First-principles data

At the r²SCAN+rVV10 level, Pca21-phase Hf₀.₅Zr₀.₅O₂ doped with 3.12% Gd and 3.12% Ga (cation-site basis) and containing 1.56% compensating O vacancies (O-site basis) (no applied stress, one quasirandom Hf₁₅Zr₁₅GdGaO₆₃ supercell, single-domain homogeneous reversal by way of the T phase (P4_2/nmc)) shows an average relative displacement of anions and cations on polarization reversal of 0.514 Å and an effective anion charge averaged over the switching path of -1.97 e.

According to r²SCAN+rVV10, Pca2₁ HfO₂ with 6.25% V on cation sites and 3.12% N on anion sites (no applied stress, one quasirandom Hf₃₀V₂O₆₂N₂ supercell, single-domain homogeneous reversal by way of the T phase (P4_2/nmc)) has an average relative displacement of anions and cations on polarization reversal of 0.532 Å and an effective anion charge averaged over the switching path of -1.93 e.

According to r²SCAN+rVV10, polar orthorhombic ZrO₂ with Ti substituting for 6.25% of the cations ((001) film with εxx = εyy = -3% in the film plane, one Zr₃₀Ti₂O₆₄ SQS supercell, homogeneous reversal via space group Pbcm, O atoms traversing the cation planes) has an average relative displacement of anions and cations on polarization reversal of 0.659 Å and an effective anion charge averaged over the switching path of -1.92 e.

At the r²SCAN+rVV10 level, wurtzite AlN with Mg on 4.17% of the cation sites and V on 2.08% of the cation sites (stress-free, one quasi-random Al45Mg2VN48 cell, uniform polarization reversal through the layered hexagonal structure) shows an average relative displacement of anions and cations on polarization reversal of 1.172 Å and an effective anion charge averaged over the switching path of -2.98 e.

At the r²SCAN+rVV10 level, polar orthorhombic (Pca21) HfO2 with Sn on 3.12% of the cation sites and uncompensated vacancies on 3.12% of the O sites (stress-free, one quasi-random Hf31SnO62 cell, uniform polarization reversal with the polar and spacer layers swapping roles) shows an average relative displacement of anions and cations on polarization reversal of 0.532 Å and an effective anion charge averaged over the switching path of -2.00 e.

According to r²SCAN+rVV10, polar orthorhombic ZrO₂ with Ge substituting for 6.25% of the cations ((001) film with εxx = εyy = 0% in the film plane, one Zr₃₀Ge₂O₆₄ SQS supercell, homogeneous reversal via space group Pbcm, O atoms traversing the cation planes) has an average relative displacement of anions and cations on polarization reversal of 0.801 Å and an effective anion charge averaged over the switching path of -2.03 e.

At the r²SCAN+rVV10 level, HfO₂ in the polar orthorhombic Pca2_1 phase ((111) film, ε_biax = -1%, homogeneous ferroelectric switching, layer-swapping path (polar to spacer, spacer to polar)) shows an average relative displacement of anions and cations on polarization reversal of 0.586 Å and an effective anion charge averaged over the switching path of -1.95 e.

At the r²SCAN+rVV10 level, w-ZnO:Ca with Ca at 33.3% of cation sites (σ = 0, Zn₃₂Ca₁₆O₄₈ SQS (one configuration), homogeneous P reversal, wurtzite → h-BN-like → inverted wurtzite) shows an average relative displacement of anions and cations on polarization reversal of 1.027 Å and an effective anion charge averaged over the switching path of -2.05 e.

At the r²SCAN+rVV10 level, Sm-substituted polar orthorhombic HfO₂ with Sm on 6.25% of cation sites and 1.56% of the O sites vacant to compensate it (stress-free, single Hf₃₀Sm₂O₆₃ special quasirandom structure, collective polarization reversal through the Pbcm intermediate with oxygen crossing the cation planes) shows an average relative displacement of anions and cations on polarization reversal of 0.698 Å and an effective anion charge averaged over the switching path of -2.04 e.

At the r²SCAN+rVV10 level, Be-substituted polar orthorhombic HfO₂ with Be on 9.38% of cation sites and 4.69% of the O sites vacant to compensate it (stress-free, single Hf₂₉Be₃O₆₁ special quasirandom structure, collective polarization reversal through the Pbcm intermediate with oxygen crossing the cation planes) (remark: the polar phase is strongly distorted; a more distorted form of the stress-free polar phase is lower; includes an atom's hop to another site) shows an average relative displacement of anions and cations on polarization reversal of 0.797 Å and an effective anion charge averaged over the switching path of -2.01 e.

According to r²SCAN+rVV10, Pca21-phase HfO₂ doped with 6.25% La and 6.25% Sc (cation-site basis) and containing 3.12% compensating O vacancies (O-site basis) (stress-free, single Hf₂₈La₂Sc₂O₆₂ special quasirandom structure, collective polarization reversal through the Pbcm intermediate with oxygen crossing the cation planes) has an average relative displacement of anions and cations on polarization reversal of 0.702 Å and an effective anion charge averaged over the switching path of -2.04 e.

According to r²SCAN+rVV10, w-Al₀.₈₃Sc₀.₁₇N:Lu with Lu at 8.33% of cation sites (σ = 0, Al₃₆Sc₈Lu₄N₄₈ SQS (one configuration), homogeneous P reversal, wurtzite → h-BN-like → inverted wurtzite) has an average relative displacement of anions and cations on polarization reversal of 1.097 Å and an effective anion charge averaged over the switching path of -3.00 e.

According to r²SCAN+rVV10, w-GaN:La with La at 8.33% of cation sites (Ga₄₄La₄N₄₈ SQS (one configuration), (0001) film strained biaxially by +3%, homogeneous +P to -P or reverse switching through the layered hexagonal structure) has an average relative displacement of anions and cations on polarization reversal of 1.167 Å and an effective anion charge averaged over the switching path of -3.08 e.

At the r²SCAN+rVV10 level, (Ca, Zr)-codoped w-AlN with Ca on 16.7% and Zr on 16.7% of cation sites (σ = 0, Al₃₂Ca₈Zr₈N₄₈ SQS (one configuration), homogeneous P reversal, wurtzite → h-BN-like → inverted wurtzite) shows an average relative displacement of anions and cations on polarization reversal of 1.116 Å and an effective anion charge averaged over the switching path of -3.03 e.

According to r²SCAN+rVV10, ZrO₂:(Lu,Nb) in the polar Pca2₁ phase, on 6.25% and 6.25% of cation sites respectively (stress-free, one SQS (Zr₂₈Lu₂Nb₂O₆₄), homogeneous switching, polar layers become spacers and spacers become polar) has an average relative displacement of anions and cations on polarization reversal of 0.574 Å and an effective anion charge averaged over the switching path of -1.98 e.

At the r²SCAN+rVV10 level, Pca2_1 HfO₂:Sc with 6.25% Sc on the cation sublattice and 1.56% compensating plus 1.56% uncompensated V_O on the O sublattice (stress-free, one SQS (Hf₃₀Sc₂O₆₂), homogeneous switching, polar layers become spacers and spacers become polar) shows an average relative displacement of anions and cations on polarization reversal of 0.554 Å and an effective anion charge averaged over the switching path of -2.07 e.

At the r²SCAN+rVV10 level, Mo-substituted orthorhombic Pca2_1 ZrO₂ (Mo on 12.5% of cation sites) compensated by vacancies on 6.25% of cation sites (stress-free, one SQS (Zr₂₆Mo₄O₆₄), homogeneous switching, polar layers become spacers and spacers become polar) shows an average relative displacement of anions and cations on polarization reversal of 0.455 Å and an effective anion charge averaged over the switching path of -1.89 e.

According to r²SCAN+rVV10, Al-substituted polar orthorhombic Hf₀.₅Zr₀.₅O₂ with Al on 6.25% of cation sites and 1.56% of the O sites vacant to compensate it ((111) film, 0% biaxial strain, Hf₁₅Zr₁₅Al₂O₆₃ SQS cell, homogeneous polarization switching via the tetragonal phase) (remark: the tetragonal structure is distorted) has an average relative displacement of anions and cations on polarization reversal of 0.461 Å and an effective anion charge averaged over the switching path of -1.95 e.

At the r²SCAN+rVV10 level, HfO₂:(La,Ta) in the polar Pca2₁ phase, on 3.12% and 3.12% of cation sites respectively (stress-free, single Hf₃₀LaTaO₆₄ special quasirandom structure, collective polarization reversal through the Pbcm intermediate with oxygen crossing the cation planes) shows an average relative displacement of anions and cations on polarization reversal of 0.695 Å and an effective anion charge averaged over the switching path of -2.04 e.

According to r²SCAN+rVV10, polar orthorhombic Hf₀.₅Zr₀.₅O₂ with C substituting for 6.25% of the cations (no applied stress, one quasirandom Hf₁₅Zr₁₅C₂O₆₄ supercell, single-domain homogeneous reversal by way of the T phase (P4_2/nmc)) (remark: the tetragonal structure is distorted) has an average relative displacement of anions and cations on polarization reversal of 0.531 Å and an effective anion charge averaged over the switching path of -1.98 e.

At the r²SCAN+rVV10 level, (Mg, Ta)-codoped w-GaN with Mg on 33.3% and Ta on 16.7% of cation sites (σ = 0, Ga₂₄Mg₁₆Ta₈N₄₈ SQS (one configuration), homogeneous P reversal, wurtzite → h-BN-like → inverted wurtzite) shows an average relative displacement of anions and cations on polarization reversal of 1.178 Å and an effective anion charge averaged over the switching path of -3.06 e.

At the r²SCAN+rVV10 level, Pca21-phase ZrO₂ doped with 6.25% La and 3.12% Ti (cation-site basis) and containing 1.56% compensating O vacancies (O-site basis) (stress-free, one SQS (Zr₂₉La₂TiO₆₃), homogeneous switching, polar layers become spacers and spacers become polar) shows an average relative displacement of anions and cations on polarization reversal of 0.519 Å and an effective anion charge averaged over the switching path of -1.97 e.

At the r²SCAN+rVV10 level, polar orthorhombic (Pca21) Hf0.5Zr0.5O2 with Ca on 6.25% of the cation sites and W on 6.25% of the cation sites (stress-free, one quasi-random Hf14Zr14Ca2W2O64 cell, uniform polarization reversal through the tetragonal structure) shows an average relative displacement of anions and cations on polarization reversal of 0.561 Å and an effective anion charge averaged over the switching path of -1.97 e.

At the r²SCAN+rVV10 level, w-ZnO:Ca with Ca at 25% of cation sites (σ = 0, Zn₃₆Ca₁₂O₄₈ SQS (one configuration), homogeneous P reversal, wurtzite → h-BN-like → inverted wurtzite) shows an average relative displacement of anions and cations on polarization reversal of 1.096 Å and an effective anion charge averaged over the switching path of -2.03 e.